r²SCAN+rVV10 predicts that one Cl2 molecule in SiO2 in a low-density amorphous state (at rest in the deepest energy well of a single cell, centered 3.26 Å from the closest atom of the undisturbed matrix, with a closest contact of 2.95 Å between Cl and O) (remark: the glass is a bond-switching model) has a harmonic wavenumber of the guest with the glass held still (highest mode) of 540 cm-1, a harmonic wavenumber of the guest with the glass held still (2nd highest mode) of 110 cm-1, a harmonic wavenumber of the guest with the glass held still (3rd highest mode) of 70 cm-1, a harmonic wavenumber of the guest with the glass held still (4th highest mode) of 60 cm-1, a harmonic wavenumber of the guest with the glass held still (5th highest mode) of 40 cm-1 and a harmonic wavenumber of the guest with the glass held still (6th highest mode) of 30 cm-1.